First-principles data

gas-phase ion-pair formation e⁻ + Hf(NHMe)4 → Hf(NHMe)3⁺ + NHMe⁻ + e⁻ by PBE0-D3(BJ)//ωB97X-D3(BJ) (remark: not checked against measurements) → reaction threshold energy from thermochemistry at 0 K 9.27 eV
gas-phase dissociative electron attachment e⁻ + ZrCl(OEt) → ZrCl⁻ + OEt by B2GP-PLYP-D3(BJ)//ωB97X-D3(BJ) (remark: not checked against measurements; a ground state's spin is unsure; spin-contaminated; a structure keeps a stray imaginary mode) → reaction threshold energy from thermochemistry at 0 K 4.32 eV
gas-phase ion-pair dissociation e⁻ + AsF2Cl → AsFCl⁺ + F⁻ + e⁻ by r²SCAN-D4//ωB97X-D3(BJ) (remark: not checked against measurements) → reaction threshold energy from thermochemistry at 0 K 10.31 eV
dissociative electron ionisation of isolated Ni(CO)3(OH2) (products: Ni(CO)3, H2O⁺, 2 e⁻) by ωB97M-V//ωB97X-D3(BJ) (remark: not checked against measurements) → reaction threshold energy from thermochemistry at 0 K 12.65 eV
the gas-phase dissociative electron attachment e⁻ + AlCl3(PMe3) → AlCl2(PMe3) + Cl⁻ by PBE0-D3(BJ)//ωB97X-D3(BJ) (remark: not checked against measurements) → reaction threshold energy from thermochemistry at 0 K 1.65 eV
gas-phase dissociative electron attachment e⁻ + ZnEt(tBu) → ZnEt⁻ + tBu by ωB97M-V//ωB97X-D3(BJ) (remark: not checked against measurements) → reaction threshold energy from thermochemistry at 0 K 1.70 eV
the gas-phase dissociative electron attachment e⁻ + FeBr(CO) → Fe(CO)⁻ + Br by r²SCAN-D4//ωB97X-D3(BJ) (remark: not checked against measurements) → reaction threshold energy from thermochemistry at 0 K 3.42 eV
the gas-phase dissociative electron attachment e⁻ + Co(CO)2(NO)(CNMe) → Co(CO)2(CNMe) + NO⁻, CNMe: methyl isocyanide by PBE0-D3(BJ)//ωB97X-D3(BJ) (remark: not checked against measurements) → reaction threshold energy from thermochemistry at 0 K 1.66 eV
the gas-phase dissociative ionization e⁻ + iPrNH2 → iPr⁺ + NH2 + 2 e⁻, parent molecule: isopropylamine by ωB97M-V//ωB97X-D3(BJ) → reaction threshold energy from thermochemistry at 0 K 10.84 eV
gas-phase ion-pair formation e⁻ + HNMe2 → NMe2⁺ + H⁻ + e⁻, parent molecule: dimethylamine by ωB97M-V//ωB97X-D3(BJ) (remark: not checked against measurements; a ground state's spin is unsure; the ion is taken intact, though it has a lower isomer) → reaction threshold energy from thermochemistry at 0 K 11.98 eV
gas-phase dissociative ionization e⁻ + BHMe2 → BHMe + CH3⁺ + 2 e⁻ by ωB97M-V//ωB97X-D3(BJ) (remark: not checked against measurements) → reaction threshold energy from thermochemistry at 0 K 14.26 eV
gas-phase dissociative ionization e⁻ + SnCl4(py) → SnCl4⁺ + pyridine + 2 e⁻, py: pyridine by PBE0-D3(BJ)//ωB97X-D3(BJ) (remark: not checked against measurements) → reaction threshold energy from thermochemistry at 0 K 11.74 eV
the gas-phase dissociative ionization e⁻ + HNC → NH⁺ + C + 2 e⁻, parent molecule: hydrogen isocyanide by PBE0-D3(BJ)//ωB97X-D3(BJ) (remark: a ground state's spin is unsure) → reaction threshold energy from thermochemistry at 0 K 22.67 eV
the gas-phase dissociative electron attachment e⁻ + AsMe2(SMe) → AsMe2⁻ + SMe by B2GP-PLYP-D3(BJ)//ωB97X-D3(BJ) (remark: not checked against measurements) → reaction threshold energy from thermochemistry at 0 K 1.99 eV
dissociative (e,2e) reaction of gas-phase PFBr leading to neutral PBr and the F⁺ ion by CCSD(T)//ωB97X-D3(BJ) (remark: not checked against measurements) → reaction threshold energy from thermochemistry at 0 K 22.04 eV
gas-phase dissociative electron attachment e⁻ + SiMe(NMe2)3 → SiMe(NMe2)2⁻ + NMe2 by B2GP-PLYP-D3(BJ)//ωB97X-D3(BJ) (remark: not checked against measurements) → reaction threshold energy from thermochemistry at 0 K 3.33 eV
the gas-phase dissociative electron attachment e⁻ + CoCl2(NHMe2) → CoCl(NHMe2) + Cl⁻ by ωB97M-V//ωB97X-D3(BJ) (remark: not checked against measurements) → reaction threshold energy from thermochemistry at 0 K 0.16 eV
gas-phase dissociative ionization e⁻ + InH2(NMe2) → InH(NMe2) + H⁺ + 2 e⁻ by r²SCAN-D4//ωB97X-D3(BJ) (remark: not checked against measurements) → reaction threshold energy from thermochemistry at 0 K 16.54 eV
gas-phase dissociative electron attachment e⁻ + LaHEt2 → LaHEt⁻ (rearranged) + C2H5 by CCSD(T)//ωB97X-D3(BJ) (remark: not checked against measurements; spin-contaminated) → reaction threshold energy from thermochemistry at 0 K 1.85 eV
the gas-phase dissociative electron attachment e⁻ + Sn(iPr)(NMe2)3 → Sn(iPr)(NMe2)2⁻ + NMe2 by r²SCAN-D4//ωB97X-D3(BJ) (remark: not checked against measurements) → reaction threshold energy from thermochemistry at 0 K 0.21 eV
loss of Cl⁻ from WSCl3 on gas-phase electron attachment to leave neutral WSCl2 by r²SCAN-D4//ωB97X-D3(BJ) (remark: not checked against measurements; a ground state's spin is unsure) → reaction threshold energy from thermochemistry at 0 K 0.38 eV
gas-phase dissociative ionization e⁻ + PtMe → Pt⁺ + CH3 + 2 e⁻ by r²SCAN-D4//ωB97X-D3(BJ) (remark: not checked against measurements) → reaction threshold energy from thermochemistry at 0 K 12.15 eV
gas-phase dissociative ionization e⁻ + Te(tBu)F → TeF + tBu⁺ + 2 e⁻ by PBE0-D3(BJ)//ωB97X-D3(BJ) (remark: not checked against measurements) → reaction threshold energy from thermochemistry at 0 K 8.78 eV
gas-phase ion-pair dissociation e⁻ + HfCl3(NH3) → HfCl2(NH3)⁺ + Cl⁻ + e⁻ by CCSD(T)//ωB97X-D3(BJ) (remark: not checked against measurements) → reaction threshold energy from thermochemistry at 0 K 7.60 eV
gas-phase dissociative ionization e⁻ + Fe(dmbd)(CO)2 → Fe(CO)2 + dmbd⁺ + 2 e⁻, dmbd: 2,3-dimethylbutadiene by r²SCAN-D4//ωB97X-D3(BJ) (remark: not checked against measurements; a ground state's spin is unsure) → reaction threshold energy from thermochemistry at 0 K 10.83 eV
dissociative electron ionisation of isolated HfF3(OH) (products: HfF3, OH⁺, 2 e⁻) by PBE0-D3(BJ)//ωB97X-D3(BJ) (remark: not checked against measurements) → reaction threshold energy from thermochemistry at 0 K 18.57 eV
gas-phase electron-impact dissociative ionization e + SbHCl2 → SbHCl⁺ + Cl + 2e by CCSD(T)//ωB97X-D3(BJ) (remark: not checked against measurements) → reaction threshold energy from thermochemistry at 0 K 11.69 eV
the gas-phase ion-pair formation e⁻ + C2Cl4 → CCl2⁺ + CCl2⁻ + e⁻, parent molecule: tetrachloroethylene by r²SCAN-D4//ωB97X-D3(BJ) (remark: not checked against measurements) → reaction threshold energy from thermochemistry at 0 K 12.01 eV
gas-phase dissociative electron attachment e⁻ + Fe(iPr-amd) → Fe + iPr-amd⁻, iPr-amd: N,N'-diisopropylacetamidinato by ωB97M-V//ωB97X-D3(BJ) (remark: not checked against measurements; a ground state's spin is unsure) → reaction threshold energy from thermochemistry at 0 K 0.74 eV
the gas-phase dissociative electron attachment e⁻ + BClI → BCl⁻ + I by r²SCAN-D4//ωB97X-D3(BJ) (remark: not checked against measurements) → reaction threshold energy from thermochemistry at 0 K 2.13 eV
gas-phase ion-pair dissociation e⁻ + TeHBr → TeH⁺ + Br⁻ + e⁻ by r²SCAN-D4//ωB97X-D3(BJ) (remark: not checked against measurements) → reaction threshold energy from thermochemistry at 0 K 7.80 eV
the gas-phase dissociative electron attachment e⁻ + InCl3(NH3) → InCl2(NH3)⁻ + Cl by PBE0-D3(BJ)//ωB97X-D3(BJ) (remark: not checked against measurements) → reaction threshold energy from thermochemistry at 0 K 1.31 eV